Our DFT code (r2SCAN) run on zinc-doped GaAs with a dopant concentration of 10^20.7 cm⁻³, annealed at 550 °C after growth at 1000 °C, an anion share of 0.69 and a hydrogen partial pressure of 10^−1 bar (remark: in holes, at the solubility limit) finished: log10 of the doping limit per cubic centimeter = 20.83
Our DFT code (r2SCAN) run on crystal of CdTe grown at anion share 0.42 and a temperature of 480 °C, with phosphorus doping of 10^16.8 per cm³ (remark: in holes, at the solubility limit) finished: log10 of the doping limit per cubic centimeter = 18.15
Our DFT code (r2SCAN) run on B-doped diamond (C) with a dopant concentration of 10^20.05 cm⁻³, annealed at 600 °C after growth at 800 °C and a hydrogen pressure of 10^−1 bar (remark: hydrogen from H2 or its compound with the anion, whichever gives it the lower chemical potential; in holes, at the solubility limit) finished: log10 of the doping limit per cubic centimeter = 17.08
Our DFT code (r2SCAN) run on MoSe2 with 40% MoS2, doped with 10^20.7 cm⁻³ Ta and 10^16.3 cm⁻³ O, grown at 1100 °C with anion share 0 and 10^−4 bar of hydrogen, annealed at 675 °C (remark: hydrogen from H2 or its compound with the anion, whichever gives it the lower chemical potential; in holes, at the solubility limit) finished: log10 of the doping limit per cubic centimeter = 20.95
HSE (25% exact exchange in Si, 33% in Ge) defect energies in mass action run on gallium-doped germanium grown at 825 °C with a dopant concentration of 10^20.08 cm⁻³ (remark: in holes, at the solubility limit) finished: log10 of the doping limit per cubic centimeter = 20.66
VASP (PBEsol with hybrid band edges) run on crystal of SnO grown at anion share 1 and a temperature of 440 °C, with sodium doping of 10^19.7 per cm³ (remark: in holes, at the solubility limit) finished: log10 of the doping limit per cubic centimeter = 18.35
VASP (PBEsol with hybrid band edges) run on crystal of WSe₂ grown at anion share 0.1 and a temperature of 1000 °C, with tantalum doping of 10^18 per cm³ (remark: in holes, at the solubility limit) finished: log10 of the doping limit per cubic centimeter = 20.76
Our DFT code (r2SCAN) run on 4H-SiC with aluminum doping of 10^20.2 cm⁻³ for a growth temperature of 2100 °C and an anion share of 1 (remark: in holes, at the solubility limit) finished: log10 of the doping limit per cubic centimeter = 20.57